DFT results

Ca2Au6Zn3 in R-3c, No. 167 by r2SCAN -> plasma frequency 4.50 eV, rms Fermi velocity 6.84 ×10⁵ m/s, resistivity times mean free path 17.7 ×10⁻¹⁶ Ω m², lowest plasma frequency 4.21 eV, highest plasma frequency 5.04 eV, resistivity times mean free path along best axis 14.8 ×10⁻¹⁶ Ω m²
LaAlGe2 in Cmcm, No. 63 by r2SCAN -> energy of formation -0.56 eV/atom
CdZnO2 in Cmc21, No. 36 by r2SCAN -> mean Bader charge (Cd) 1.22 e, mean Bader charge (Zn) 1.27 e, mean Bader charge (O) -1.24 e
Y3Ga3Al2O12 garnet by r2SCAN -> gap slope with pressure 31.8 meV/GPa, calculated gap slope with log volume -5.72 eV, calculated least direct gap slope with log volume -5.72 eV, hydrostatic bulk modulus 180 GPa
CsLuCdTe3 in Cmcm, No. 63 by r²SCAN+rVV10 -> elastic constant (C11) 54.0 GPa, elastic constant (C12) 13.5 GPa, elastic constant (C13) 10.8 GPa, elastic constant (C22) 28.4 GPa, elastic constant (C23) 9.8 GPa, elastic constant (C33) 67.2 GPa
NaCaAlF6·H2O in P21/c by r2SCAN -> bulk modulus 71 GPa
Y3AuN in Pm-3m, No. 221 by r2SCAN -> reflectance (450 nm) 46 %, reflectance (550 nm) 45 %, reflectance (633 nm) 36 %, reflectance (650 nm) 35 %
NaLi2Np3S6 in C2/m by HSE06 -> calculated least direct gap 1.15 eV
Y5GaS9 in P-1, No. 2 by r²SCAN+rVV10 shifted to the HSE06 gap -> onset of direct absorption at 1 per μm 3.29 eV, calculated onset above band gap 0.47 eV, onset of direct absorption at 10 per μm 3.75 eV, direct absorption at 589 nm 0.00 per μm, efficiency of an ideal solar cell 0.5 μm thick by direct absorption 2.2 %
VS2 in P63mc, No. 186 by r²SCAN+rVV10 -> log moment slope with log volume 0.46, hydrostatic bulk modulus 33.5 GPa
Cs4AuIBr2 in P2/m, No. 10 by r²SCAN+rVV10 -> distance to the next valence band 0.72 eV
Ca2Sc2Si2O in I4/mmm, No. 139 by r2SCAN -> energy of formation -1.49 eV/atom
CuSe6Cl2 in P-1 by r²SCAN+rVV10 shifted to the HSE06 gap -> refractive index at long wavelengths 2.77, electronic permittivity 7.65, refractive index at 589 nm 2.75, birefringence at long wavelengths 0.726, birefringence at 589 nm 0.972, onset of direct absorption at 1 per μm 1.44 eV
MgTa6C3S6 in C2/m, No. 12 by r2SCAN -> plasma frequency 4.14 eV, rms Fermi velocity 6.76 ×10⁵ m/s, resistivity times mean free path 20.2 ×10⁻¹⁶ Ω m², lowest plasma frequency 1.05 eV, highest plasma frequency 5.01 eV, resistivity times mean free path along best axis 13.8 ×10⁻¹⁶ Ω m²
PtZnAl4 in I41/amd by r2SCAN -> energy of formation -0.52 eV/atom
Ag2NiMnO4 in P2/m, No. 10 by r²SCAN+U shifted to the HSE06 gap -> calculated onset above band gap 0.47 eV, onset of direct absorption at 10 per μm 2.14 eV, direct absorption at 589 nm 5.8 per μm, efficiency of an ideal solar cell 0.5 μm thick by direct absorption 19.5 %
PtN2Se2 in C2/m by r²SCAN+rVV10 -> mean Bader basin volume (Pt) 17.6 Å³, mean Bader basin volume (N) 18.6 Å³, mean Bader basin volume (Se) 27.2 Å³
K2MoI4O14 in C2/c, No. 15 by r²SCAN shifted to the HSE06 gap -> refractive index at 589 nm (along b) 1.95, refractive index at 589 nm (at 13° from c) 2.05, refractive index at 589 nm (at 26° from a) 2.11
Ba3Ge2Bi2 in Immm by r²SCAN+rVV10 -> unscreened plasma energy of free electrons 2.53 eV, least unscreened plasma energy over polarisations 1.54 eV, lowest plasmon 10.32 eV, sunlight absorbed by an opaque piece 59 %, daylight through a 10 nm film 44 %, width of hyperbolic range 0.16 eV
Ca2NiAuN in P4/mmm by r2SCAN -> absorption of a small sphere in water (400 to 700 nm) 27 μm²/μm³, absorption of a small sphere in water (700 to 1350 nm) 5.8 μm²/μm³
SrCu5 in F-43m, No. 216 by r2SCAN -> colour CIELAB (L*) 80, colour CIELAB (a*) 0.00, colour CIELAB (b*) 1, colour CIELAB (C*) 1
Ti3CTe3 in P21/m, No. 11 by r²SCAN+rVV10 -> mean interband ε2 from 800 to 2500 nm 19
C9H6Cl4N4O2 in P-1 by r²SCAN+rVV10 -> mean electron mass 5.90 m_e
Sc2ZrRu5Si2 in P4/mbm by r2SCAN -> mean Bader basin volume (Sc) 10.7 Å³, mean Bader basin volume (Zr) 12.8 Å³, mean Bader basin volume (Ru) 20.4 Å³, mean Bader basin volume (Si) 10.1 Å³